DFT results

Within DFT (PBEsol), FIRb in No. 139 (remark: without LO-TO splitting) is found to have a maximum zone-center phonon frequency (no LO-TO splitting) of 272 cm^-1.